With DFT (LDA), we obtain for monoclinic Nb4Ta2C3N3 (Pm) ((1,1) superlattice) a density of states within about 0.4 eV of the Fermi level of 0.527 states/eV per atom.

With PBE+D3(BJ), we obtain for rhombohedral WNbS2Te2 (R3m) ((2,2) superlattice) a volume of 20.9 Å³/atom.

With DFT (LDA), we obtain for a sheet of MoTe2 (two layers, parallel, Te over Te) an electron affinity of 4.03 eV.

Calculations on a freestanding sheet of GeSSe with r²SCAN+D3(BJ) (remark: doubtful: it includes the strain energy of another functional's geometry) yield a formation energy of -0.19 eV/atom.

Calculations on GaAlNAs (P3m1) with MS2 yield a calculated band gap of 0.00 eV.

Calculations on tetragonal TiHfO4 (I-4m2) ((1,1) superlattice) with DFT-PBE yield a density of 6.213 g/cm³, a mean distance to the nearest neighbour of 1.995 Å, a lattice constant a of 3.907 Å, a lattice constant c of 10.17 Å, a mean distance from Ti to its 6 nearest neighbours of 1.989 Å and a mean distance from Hf to its 6 nearest neighbours of 2.073 Å. In experiments on TiHfO4 (Pbcn), the density is 7.21 g/cm³.

Calculations on a sheet of In2SeS with r²SCAN+rVV10 yield a calculated smallest direct gap of 2.264 eV.

Calculations on a sheet of YCl (two layers, parallel, Cl over Y) with vdW-DF2 yield a work function of 4.98 eV.